Computed values

bare (1̄11) surface of monoclinic HfO₂, surface O atom (bonded to 2 Hf, and to Si of the adsorbate; 0.1 Å above the adsorbate-free surface's top heavy atom) beside reacted SiH3Cl (split into SiH3 (on O) and Cl (on Hf)), adsorbate coverage of 0.76 per nm² by r²SCAN on r²SCAN+rVV10 geometries (remark: other products may be lower) → ground-state Bader charge of O -1.51 e, Q_Bader of O (final state, incl. core-hole charge) -0.89 e
hydroxylated monoclinic ZrO₂(001) surface (7.5 bridging OH/nm²), surface O atom (bonded to 2 Zr, and to Al of the adsorbate; 0.6 Å below the adsorbate-free surface's top heavy atom) beside the adsorbed product of the step O-H* + AlMe2Cl → O-AlMeCl* + CH4, adsorbate coverage of 0.93 per nm² by r²SCAN on r²SCAN+rVV10 geometries (remark: the product may have lower forms) → ground-state Bader charge of O -1.45 e, Q_Bader of O (final state, incl. core-hole charge) -0.87 e